Simulation summary

C2H4N2NiSe4 [P21/c] by LDA+U => calculated minimum vertical band gap 1.737 eV
SrPdH₆ [R-3m], keeping the SrNiH₆ lattice by LDA => calculated minimum vertical band gap 1.644 eV
Ba₂CdS₃ [Pnma] by HISS => calculated minimum vertical band gap 3.403 eV
HfZrSe2Te2 [P-3m1], +1% biaxial strain in the (0001) plane by HSE06+D3(BJ) => calculated minimum vertical band gap 1.006 eV